Relaxed structures from a DFT study of SiMe3(NMe2) adsorbed on α-cristobalite SiO2(101) with 4.9 Cl per nm²

They can include metastable forms and reference structures, such as a clean host or a free molecule. Learned potentials proposed many of the starting structures, and made any amorphous part.

A slab (C5Cl8H23NO56Si33), relaxed in r2SCAN+rVV10 with the first 40 atoms held:
126
Lattice="12.8567 0 0 -2.0524 12.6918 0 0 0 30" pbc="T T F"
H 7.08 2.814 5
H 3.353 5.987 5
H -0.375 9.16 5
H 8.755 12.333 5
H 1.73 0.184 5.474
H 10.859 3.357 5.474
H 7.132 6.53 5.474
H 3.405 9.703 5.474
O 5.86 1.102 6.332
O 2.133 4.275 6.332
O 11.262 7.448 6.332
O 7.535 10.621 6.332
Si 6.589 2.542 6.355
Si 2.862 5.715 6.355
Si -0.866 8.888 6.355
Si 8.264 12.061 6.355
Si 2.254 0.294 6.843
O 9.267 0.518 6.773
Si 11.383 3.467 6.843
O 5.539 3.691 6.773
Si 7.656 6.64 6.843
O 1.812 6.864 6.773
Si 3.929 9.813 6.843
O 10.941 10.037 6.773
O 0 2.816 6.898
O 9.129 5.989 6.898
O 5.402 9.162 6.898
O 1.675 12.335 6.898
Si 5.232 0.017 7.345
O 2.383 1.84 7.29
Si 1.505 3.19 7.345
O 11.512 5.013 7.29
Si 10.634 6.363 7.345
O 7.785 8.186 7.29
Si 6.907 9.536 7.345
O 4.058 11.358 7.29
O 7.806 2.577 7.414
O 4.078 5.75 7.414
O 0.351 8.923 7.414
O 9.48 12.096 7.414
Si 9.104 1.718 7.842
Si 5.376 4.891 7.843
Si 1.648 8.064 7.841
Si 10.778 11.237 7.843
O 10.407 2.674 7.866
O 6.68 5.846 7.865
O 2.952 9.019 7.866
O -0.775 12.193 7.865
O 5.268 0.638 8.837
O 1.538 3.816 8.837
O 10.666 6.988 8.837
O 6.948 10.185 8.826
O 8.905 1.112 9.323
O 5.179 4.288 9.326
O 1.443 7.456 9.319
O 10.582 10.632 9.324
O 5.726 8.454 10.314
Si 6.446 9.899 10.332
Si 4.775 0.385 10.352
O 0.326 2.118 10.398
Si 1.051 3.559 10.353
O 9.463 5.284 10.403
Si 10.183 6.727 10.354
O 1.979 11.646 10.406
O 11.052 0.613 10.785
Si 9.573 1.263 10.786
O 3.743 1.551 10.772
O 7.323 3.792 10.79
Si 5.848 4.451 10.789
O 0.007 4.708 10.79
O 3.598 6.958 10.763
Si 2.123 7.615 10.777
O 9.134 7.872 10.791
O -0.138 10.126 10.799
Si -1.613 10.787 10.79
O 5.395 11.035 10.789
O 9.714 2.816 11.203
O 5.996 6.008 11.191
O 2.269 9.172 11.178
O -1.461 12.342 11.199
Si 12.533 0.969 11.32
Si 8.806 4.139 11.326
Si 5.083 7.332 11.277
Si 1.347 10.484 11.323
O 6.029 0.445 11.366
O 2.305 3.631 11.368
O 11.44 6.804 11.363
O 7.689 9.953 11.36
O 8.631 0.485 11.834
Si 3.585 2.763 11.83
O 4.904 3.688 11.848
Si -0.141 5.935 11.834
O 1.184 6.852 11.838
Si 8.972 9.097 11.834
O 10.289 10.025 11.84
Si 5.252 12.263 11.833
Cl 12.452 1.575 13.248
Cl 5.012 8.008 13.173
Cl 8.724 4.74 13.255
Cl 1.281 11.059 13.261
Cl 3.306 2.047 13.694
Cl -0.42 5.264 13.714
Cl 8.692 8.422 13.714
Cl 4.975 11.601 13.717
H 3.057 5.651 13.84
H 2.096 7.748 14.615
H 4.242 4.808 14.848
C 3.333 5.407 14.879
H 6.545 6.151 15.083
H 2.524 4.778 15.281
N 3.532 6.613 15.647
C 2.365 7.466 15.643
H 5.511 9.065 15.925
C 6.32 5.879 16.116
H 1.485 6.974 16.084
H 6.189 4.795 16.16
H 2.552 8.385 16.199
H 7.198 6.12 16.722
Si 4.836 6.815 16.764
C 5.25 8.636 16.895
H 4.433 9.226 17.314
H 6.11 8.77 17.557
H 4.188 5.118 18.463
C 4.425 6.184 18.482
H 3.56 6.706 18.898
H 5.26 6.326 19.174

A slab (C5Cl8H23NO56Si33), relaxed in r2SCAN+rVV10 with the first 40 atoms held:
126
Lattice="12.8567 0 0 -2.0524 12.6918 0 0 0 30" pbc="T T F"
H 7.08 2.814 5
H 3.353 5.987 5
H -0.375 9.16 5
H 8.755 12.333 5
H 1.73 0.184 5.474
H 10.859 3.357 5.474
H 7.132 6.53 5.474
H 3.405 9.703 5.474
O 5.86 1.102 6.332
O 2.133 4.275 6.332
O 11.262 7.448 6.332
O 7.535 10.621 6.332
Si 6.589 2.542 6.355
Si 2.862 5.715 6.355
Si -0.866 8.888 6.355
Si 8.264 12.061 6.355
Si 2.254 0.294 6.843
O 9.267 0.518 6.773
Si 11.383 3.467 6.843
O 5.539 3.691 6.773
Si 7.656 6.64 6.843
O 1.812 6.864 6.773
Si 3.929 9.813 6.843
O 10.941 10.037 6.773
O 0 2.816 6.898
O 9.129 5.989 6.898
O 5.402 9.162 6.898
O 1.675 12.335 6.898
Si 5.232 0.017 7.345
O 2.383 1.84 7.29
Si 1.505 3.19 7.345
O 11.512 5.013 7.29
Si 10.634 6.363 7.345
O 7.785 8.186 7.29
Si 6.907 9.536 7.345
O 4.058 11.358 7.29
O 7.806 2.577 7.414
O 4.078 5.75 7.414
O 0.351 8.923 7.414
O 9.48 12.096 7.414
Si 9.104 1.718 7.843
Si 5.376 4.891 7.842
Si 1.649 8.064 7.843
Si 10.778 11.237 7.842
O 10.407 2.674 7.866
O 6.68 5.846 7.865
O 2.952 9.02 7.865
O -0.775 12.193 7.865
O 5.263 0.64 8.837
O 1.54 3.816 8.836
O 10.663 6.988 8.836
O 6.949 10.183 8.827
O 8.906 1.113 9.324
O 5.175 4.283 9.321
O 1.45 7.459 9.324
O 10.581 10.63 9.323
O 5.72 8.456 10.318
Si 6.444 9.899 10.333
Si 4.772 0.386 10.352
O 0.321 2.122 10.399
Si 1.05 3.56 10.352
O 9.459 5.286 10.405
Si 10.178 6.729 10.352
O 1.98 11.645 10.402
O 11.05 0.614 10.79
Si 9.572 1.264 10.789
O 3.738 1.548 10.782
O 7.322 3.788 10.783
Si 5.848 4.448 10.782
O 0.007 4.714 10.781
O 3.596 6.96 10.784
Si 2.121 7.618 10.786
O 9.13 7.875 10.789
O -0.14 10.127 10.799
Si -1.614 10.788 10.788
O 5.394 11.039 10.785
O 9.713 2.817 11.207
O 5.999 6.005 11.176
O 2.266 9.174 11.19
O -1.461 12.344 11.193
Si 12.533 0.97 11.321
Si 8.802 4.139 11.324
Si 5.088 7.33 11.282
Si 1.344 10.488 11.325
O 6.028 0.446 11.365
O 2.302 3.631 11.37
O 11.436 6.808 11.361
O 7.686 9.953 11.364
O 8.628 0.487 11.836
Si 3.583 2.766 11.835
O 4.903 3.69 11.843
Si -0.147 5.936 11.829
O 1.177 6.854 11.844
Si 8.971 9.099 11.835
O 10.287 10.029 11.838
Si 5.249 12.264 11.832
Cl 5.053 7.987 13.186
Cl 12.459 1.571 13.25
Cl 8.707 4.743 13.252
Cl 1.273 11.078 13.257
Cl 3.312 2.073 13.707
Cl -0.443 5.248 13.701
Cl 8.703 8.424 13.715
Cl 4.968 11.593 13.713
H 3.109 5.602 13.847
H 5.404 5.064 14.43
C 2.885 5.752 14.916
H 2.111 6.517 14.979
H 3.102 9.092 15.246
H 2.462 4.807 15.289
C 5.148 5.203 15.491
N 4.071 6.155 15.633
H 4.889 4.211 15.893
H 6.046 5.551 16.003
H 6.188 8.431 15.999
H 1.841 8.437 16.295
C 2.886 8.754 16.263
Si 4.064 7.41 16.82
H 2.977 9.618 16.927
C 5.795 8.107 16.965
H 6.501 7.391 17.391
H 5.784 8.976 17.628
H 2.513 6.401 18.483
C 3.525 6.812 18.514
H 4.188 6.025 18.883
H 3.532 7.621 19.249

A slab (C5Cl8H23NO56Si33), relaxed in r2SCAN+rVV10 with the first 40 atoms held:
126
Lattice="12.8567 0 0 -2.0524 12.6918 0 0 0 30" pbc="T T F"
H 7.08 2.814 5
H 3.353 5.987 5
H -0.375 9.16 5
H 8.755 12.333 5
H 1.73 0.184 5.474
H 10.859 3.357 5.474
H 7.132 6.53 5.474
H 3.405 9.703 5.474
O 5.86 1.102 6.332
O 2.133 4.275 6.332
O 11.262 7.448 6.332
O 7.535 10.621 6.332
Si 6.589 2.542 6.355
Si 2.862 5.715 6.355
Si -0.866 8.888 6.355
Si 8.264 12.061 6.355
Si 2.254 0.294 6.843
O 9.267 0.518 6.773
Si 11.383 3.467 6.843
O 5.539 3.691 6.773
Si 7.656 6.64 6.843
O 1.812 6.864 6.773
Si 3.929 9.813 6.843
O 10.941 10.037 6.773
O 0 2.816 6.898
O 9.129 5.989 6.898
O 5.402 9.162 6.898
O 1.675 12.335 6.898
Si 5.232 0.017 7.345
O 2.383 1.84 7.29
Si 1.505 3.19 7.345
O 11.512 5.013 7.29
Si 10.634 6.363 7.345
O 7.785 8.186 7.29
Si 6.907 9.536 7.345
O 4.058 11.358 7.29
O 7.806 2.577 7.414
O 4.078 5.75 7.414
O 0.351 8.923 7.414
O 9.48 12.096 7.414
Si 9.104 1.718 7.843
Si 5.376 4.891 7.842
Si 1.649 8.064 7.843
Si 10.778 11.238 7.842
O 10.407 2.674 7.866
O 6.68 5.846 7.865
O 2.952 9.02 7.865
O -0.775 12.193 7.865
O 5.266 0.639 8.836
O 1.541 3.814 8.837
O 10.66 6.99 8.835
O 6.948 10.183 8.828
O 8.905 1.114 9.324
O 5.173 4.285 9.321
O 1.452 7.458 9.325
O 10.579 10.63 9.321
Si 4.768 0.384 10.349
O 5.714 8.455 10.312
Si 6.439 9.897 10.332
O 0.313 2.123 10.395
Si 1.047 3.559 10.351
O 9.456 5.285 10.403
Si 10.173 6.73 10.35
O 1.974 11.644 10.397
O 11.045 0.613 10.795
Si 9.567 1.264 10.79
O 3.734 1.548 10.771
O 7.318 3.787 10.783
Si 5.844 4.448 10.783
O 0.006 4.716 10.777
O 3.592 6.959 10.796
Si 2.118 7.618 10.79
O 9.125 7.875 10.787
O -0.144 10.125 10.8
Si -1.617 10.788 10.787
O 5.389 11.037 10.784
O 9.709 2.817 11.208
O 5.995 6.005 11.181
O 2.262 9.175 11.192
O -1.464 12.345 11.191
Si 12.53 0.971 11.32
Si 8.798 4.14 11.323
Si 5.087 7.331 11.284
Si 1.34 10.489 11.323
O 6.02 0.443 11.367
O 2.295 3.624 11.375
O 11.432 6.811 11.356
O 7.678 9.948 11.367
O 8.621 0.486 11.835
Si 3.58 2.76 11.831
O 4.898 3.687 11.84
Si -0.153 5.936 11.826
O 1.169 6.855 11.846
Si 8.967 9.098 11.834
O 10.28 10.031 11.835
Si 5.243 12.262 11.832
Cl 12.463 1.573 13.249
Cl 5.069 8.005 13.181
Cl 8.701 4.747 13.25
Cl 1.271 11.082 13.254
Cl 3.319 2.047 13.698
Cl -0.466 5.245 13.694
H 3.272 5.547 13.675
Cl 8.707 8.422 13.715
Cl 4.961 11.593 13.713
H 5.516 5.115 14.492
C 2.923 5.699 14.709
H 2.135 6.451 14.677
H 2.475 4.749 15.037
H 2.964 9.042 15.096
C 5.131 5.217 15.518
N 4.011 6.128 15.553
H 4.863 4.208 15.865
H 1.634 8.284 15.977
H 5.95 5.58 16.14
H 5.978 8.485 16.074
C 2.654 8.664 16.073
Si 3.845 7.38 16.732
H 2.615 9.514 16.76
C 5.522 8.161 17.013
H 6.222 7.486 17.511
H 5.418 9.04 17.652
H 2.21 6.302 18.264
C 3.197 6.757 18.377
H 3.86 6 18.805
H 3.106 7.565 19.107

A slab (C5Cl8H23NO56Si33), relaxed in r2SCAN+rVV10 with the first 40 atoms held:
126
Lattice="12.8567 0 0 -2.0524 12.6918 0 0 0 30" pbc="T T F"
H 7.08 2.814 5
H 3.353 5.987 5
H -0.375 9.16 5
H 8.755 12.333 5
H 1.73 0.184 5.474
H 10.859 3.357 5.474
H 7.132 6.53 5.474
H 3.405 9.703 5.474
O 5.86 1.102 6.332
O 2.133 4.275 6.332
O 11.262 7.448 6.332
O 7.535 10.621 6.332
Si 6.589 2.542 6.355
Si 2.862 5.715 6.355
Si -0.866 8.888 6.355
Si 8.264 12.061 6.355
Si 2.254 0.294 6.843
O 9.267 0.518 6.773
Si 11.383 3.467 6.843
O 5.539 3.691 6.773
Si 7.656 6.64 6.843
O 1.812 6.864 6.773
Si 3.929 9.813 6.843
O 10.941 10.037 6.773
O 0 2.816 6.898
O 9.129 5.989 6.898
O 5.402 9.162 6.898
O 1.675 12.335 6.898
Si 5.232 0.017 7.345
O 2.383 1.84 7.29
Si 1.505 3.19 7.345
O 11.512 5.013 7.29
Si 10.634 6.363 7.345
O 7.785 8.186 7.29
Si 6.907 9.536 7.345
O 4.058 11.358 7.29
O 7.806 2.577 7.414
O 4.078 5.75 7.414
O 0.351 8.923 7.414
O 9.48 12.096 7.414
Si 9.103 1.718 7.843
Si 5.376 4.891 7.842
Si 1.649 8.064 7.844
Si 10.778 11.238 7.842
O 10.407 2.674 7.866
O 6.68 5.846 7.865
O 2.953 9.02 7.865
O -0.775 12.193 7.865
O 5.268 0.646 8.834
O 1.54 3.816 8.836
O 10.661 6.99 8.836
O 6.948 10.177 8.829
O 8.906 1.116 9.325
O 5.174 4.28 9.32
O 1.452 7.467 9.33
O 10.577 10.631 9.322
Si 4.771 0.387 10.346
O 5.722 8.465 10.347
Si 6.447 9.906 10.338
O 0.311 2.126 10.396
Si 1.047 3.561 10.351
O 9.453 5.293 10.408
Si 10.176 6.735 10.352
O 1.987 11.64 10.382
O 11.045 0.615 10.797
Si 9.569 1.27 10.791
O 3.733 1.545 10.774
O 7.319 3.786 10.784
Si 5.844 4.446 10.781
O 0.006 4.717 10.779
O 3.597 6.97 10.792
Si 2.121 7.623 10.794
O 9.131 7.883 10.789
O -0.139 10.132 10.789
Si -1.613 10.792 10.785
O 5.4 11.052 10.778
O 9.714 2.825 11.205
O 5.998 6.003 11.171
O 2.259 9.178 11.21
O -1.462 12.348 11.186
Si 12.53 0.973 11.32
Si 8.798 4.143 11.325
Si 5.09 7.328 11.298
Si 1.343 10.498 11.318
O 6.021 0.448 11.366
O 2.296 3.625 11.372
O 11.437 6.813 11.358
O 7.692 9.967 11.366
O 8.62 0.501 11.84
Si 3.579 2.76 11.832
O 4.896 3.689 11.841
Si -0.149 5.938 11.828
O 1.178 6.85 11.848
Si 8.975 9.108 11.834
O 10.293 10.034 11.839
Si 5.246 12.271 11.83
Cl 5.05 7.942 13.218
Cl 1.259 11.134 13.234
Cl 12.463 1.57 13.251
Cl 8.702 4.747 13.253
Cl 3.31 2.054 13.699
Cl -0.461 5.245 13.697
Cl 8.706 8.434 13.715
Cl 4.966 11.583 13.704
H 3.616 5.494 14.342
H 2.212 8.39 14.374
H 2.167 4.914 15.164
H 0.864 7.599 15.193
C 3.157 5.349 15.323
C 1.82 8.104 15.352
H 3.748 4.605 15.862
H 1.61 9.02 15.909
H 6.599 7.38 15.993
H 5.55 9.549 16.086
H 5.639 5.923 16.254
Si 2.994 6.963 16.253
N 4.553 7.718 16.315
H 3.814 9.681 16.385
C 5.76 6.961 16.565
C 4.711 9.117 16.647
H 6.055 6.968 17.626
H 4.917 9.281 17.717
H 1.305 6.132 17.887
C 2.289 6.605 17.954
H 2.938 5.934 18.521
H 2.174 7.523 18.536
